Computed values

crystal & space group & system & method & remark & result \\
\hline
lone Al adatom on the bare (010) face of NiSi (space group No. 62 in the Pnma setting, b shortest) & - & - & transition-state theory on RPBE with r2SCAN+rVV10's prefactor & the same calculation in r2SCAN+rVV10 missed its lab check on barriers; probably depends on the cell's size; the thin slab distorts; the surface is metastable, as it has a lower form & Γ$_{hop}$ per path in the second easiest direction at 25 °C 3.5e-09 s⁻¹; Γ$_{hop}$ per path in the second easiest direction at 100 °C 6.9e-05 s⁻¹; Γ$_{hop}$ per path in the second easiest direction at 250 °C 5.5 s⁻¹; Γ$_{hop}$ per path in the second easiest direction at 400 °C 2900 s⁻¹ \\
amorphous Al2O3 with 7.2 OH per nm² & - & surface O atom (bonded to 3 Al; 2.8 Å below the surface's top heavy atom; O-Al 1.76 to 1.85 Å; one of 6 alike) & PBEsol ΔSCF on r2SCAN+rVV10 geometries & one small patch, and a learned potential made the glass; the surface is metastable, as it has a lower form & O 1s binding energy (referenced to the vacuum level, calibrated to one measured line) 536.76 eV; XPS chemical shift of O 1s from the substrate component 0.72 eV \\
one Ni atom on free-standing monolayer 1H-MoS2 with two neighbouring S vacancies in the upper face & - & - & r2SCAN+rVV10 & not checked against measurements; the top is a crossing of two electronic states; assumes that the spin changes freely & penetration barrier from above, relative to the landing site 2.93 eV; energy barrier for penetration through the sheet from below, measured from the landing site 2.13 eV \\
low-density a-InGaZnO$_{4}$ (ρ = 5.53 g/cm³) & - & O atom (bonded to 1 In, 1 Ga and 1 Zn at 1.83 to 2.12 Å), sample 5, generated by quenching, no defect introduced & LAK on r2SCAN geometries & such values missed their lab check; a learned potential made the glass & ¹⁷O quadrupole coupling C_Q (eQV_zz/h) 4.78 MHz \\
Si$_{0.5}$Ge$_{0.5}$(100)(2×1) with one H per dimer atom & - & etch step (*Si)2(*SiH)GeH + HF(g) → (*Si)2GeHF + *SiH2 (HF breaking the Ge-Si dimer bond), initial bond lengths at one Ge site: Ge–H 1.54 Å, Ge–Si 2.40, 2.41, 2.44 Å, cell area 1.22 nm² & transition-state theory on rev-vdW-DF2//r2SCAN+rVV10 & r2SCAN+rVV10 missed its lab check on barriers; one random arrangement of the alloy & base-10 logarithm of the forward rate per unoccupied site in s⁻¹, from the gas at 1 Torr, 25 °C -17.3; base-10 logarithm of the forward rate per unoccupied site in s⁻¹, from the gas at 1 Torr, 250 °C -8.4; base-10 logarithm of the forward rate per unoccupied site in s⁻¹, from the gas at 1 Torr, 600 °C -3.6; common logarithm of the elementary-step rate constant in s⁻¹ at 25 °C, referenced to the adsorbed state -10.2 \\
Ir & Fm-3m & Pt on Ir's site at the 1/2⟨110⟩ edge dislocation, Burgers vector 1/2⟨110⟩, line along ⟨112⟩, glide plane (111), one defect per 9.4 Å of line & PBEsol & the same calculation in r2SCAN missed its lab check in other metals & dislocation binding energy E$_{b}$ (E$_{b}$ > 0 means attraction) 0.34 eV \\
amorphous oxide with a metal composition of In:Ga:Zn = 1:3:2 & - & In atom (with a share of the trapped electrons; neighbours O at 2.07, 2.20, 2.28 and 2.44 Å; nearest metal Ga at 2.57 Å; 2.84 Å from the defect) at interstitial H (charge -1; as a hydroxyl; nearest metals Ga at 2.4 Å, Ga at 2.5 Å, Zn at 2.6 Å, Zn at 2.7 Å and In at 2.8 Å) & LAK on r2SCAN geometries & such values missed their lab check, which had only other elements; a learned potential made the glass; metals trap two of the electrons, and in HSE06 such forms are almost never as stable as charge +1 & ¹¹⁵In C_Q -517 MHz; η$_{Q}$ 0.12 \\
amorphous oxide with a metal composition of In:Ga:Zn = 4:2:3 & - & In atom (neighbours O at 2.02, 2.06, 2.07 and 2.19 Å; nearest metal In at 3.14 Å; 4.83 Å from the defect) at an O vacancy (charge +1; the missing O was bonded to 1 In, 1 Ga and 1 Zn; nearest metals In at 1.5 Å, Zn at 2.1 Å, Zn at 2.8 Å, Ga at 3.2 Å and Ga at 3.4 Å) & r²SCAN & a learned potential made the glass; this form is never the stable one in HSE06 & s-orbital spin population in the atom's PAW sphere 0.004 electrons; atomic p spin population (PAW sphere) 0.003 electrons; on-site d spin population (PAW sphere) 0.001 electrons \\